HSE06 on r²SCAN geometries run on amorphous In-Ga oxide (In:Ga = 2:1), In atom (bonded to 5 O; 3.78 Å from the defect) at an O vacancy (charge 0; the missing O was bonded to 2 In and 1 Ga; nearest metals In at 1.7 Å, In at 1.9 Å, Ga at 2.0 Å, In at 3.6 Å and In at 3.8 Å) (remark: such values missed their lab check, which had only other elements; a learned potential made the glass) finished: ¹¹⁵In quadrupolar coupling constant C_Q = 296 MHz
LAK on r²SCAN geometries run on amorphous In-Zn oxide (In:Zn = 2:1), In atom (bonded to 5 O; 3.77 Å from the defect) at an O vacancy (charge 0; the missing O was bonded to 3 In; nearest metals In at 1.7 Å, In at 2.1 Å, In at 3.4 Å, In at 3.6 Å and In at 3.8 Å) (remark: such values missed their lab check, which had only other elements; a learned potential made the glass; it may ionize in a larger cell) finished: ¹¹⁵In quadrupolar coupling constant C_Q = -198 MHz